Task: estimate the r²SCAN result for Ba7 Ca5 [Cmmm, orthorhombic].
Answer: elastic constant C11 14.9 GPa, elastic constant C12 8.4 GPa, elastic constant C13 9.2 GPa, elastic constant C22 11.8 GPa, elastic constant C23 10.5 GPa and elastic constant C33 11.8 GPa

Q: What does r²SCAN give for Ca1 Mg2 Rh2 [P4/mbm, tetragonal]?
A: The elastic constant C11 is 152 GPa, the elastic constant C12 is 57.6 GPa, the elastic constant C13 is 57.1 GPa, the elastic constant C33 is 124 GPa, the elastic constant C44 is 36.3 GPa and the elastic constant C66 is 41.8 GPa.

Q: What does r2SCAN+rVV10 give for Ca3MgP [P21/m]?
A: The elastic constant C46 is -0.9 GPa.

Task: estimate the r²SCAN result for Cu8Zn2Ga [C2/m].
Answer: elastic constant C11 228 GPa, elastic constant C12 136 GPa, elastic constant C13 75.6 GPa, elastic constant C22 172 GPa, elastic constant C23 134 GPa and elastic constant C33 231 GPa

Q: What does r²SCAN give for PbIn2S4 [Pnma]?
A: The elastic constant C11 is 70.9 GPa, the elastic constant C12 is 37.4 GPa, the elastic constant C13 is 49.7 GPa, the elastic constant C22 is 119 GPa, the elastic constant C23 is 60.5 GPa and the elastic constant C33 is 114 GPa.

Q: What does r²SCAN give for Co3 La5 [P1̄, triclinic]?
A: The elastic constant C11 is 60.3 GPa, the elastic constant C12 is 26.2 GPa, the elastic constant C13 is 29.7 GPa, the elastic constant C22 is 55.5 GPa, the elastic constant C23 is 30.2 GPa and the elastic constant C33 is 49.4 GPa.

Q: What does r2SCAN+U give for TiTaO4 [P21/c]?
A: The elastic constant C46 is -55.9 GPa.

Task: estimate the r²SCAN result for Ba2SrO3 [Immm].
Answer: elastic constant C44 38.9 GPa, elastic constant C55 46.5 GPa and elastic constant C66 39.5 GPa

Q: What does r²SCAN give for niobium gallium carbide (Nb₂GaC) [R3m, rhombohedral]?
A: The elastic constant C11 is 335 GPa, the elastic constant C12 is 96.6 GPa, the elastic constant C13 is 132 GPa, the elastic constant C33 is 308 GPa, the elastic constant C44 is 131 GPa and the elastic constant C14 is -18.9 GPa.

Q: What does r²SCAN give for Ir1 Mn1 Rh1 V1 [Pmmm, orthorhombic]?
A: The elastic constant C11 is 330 GPa, the elastic constant C12 is 178 GPa, the elastic constant C13 is 173 GPa, the elastic constant C22 is 288 GPa, the elastic constant C23 is 140 GPa and the elastic constant C33 is 289 GPa.

Task: estimate the r²SCAN result for Ga2 S1 Y6 [P2₁/c, monoclinic].
Answer: elastic constant C11 92.7 GPa, elastic constant C12 41.8 GPa, elastic constant C13 32.4 GPa, elastic constant C22 102 GPa, elastic constant C23 45.6 GPa and elastic constant C33 98.2 GPa

Q: What does r²SCAN give for Al3 Cu1 Pd2 Zr3 [P6̄2m, hexagonal]?
A: The elastic constant C11 is 221 GPa, the elastic constant C12 is 74.7 GPa, the elastic constant C13 is 134 GPa, the elastic constant C33 is 145 GPa and the elastic constant C44 is 89.3 GPa.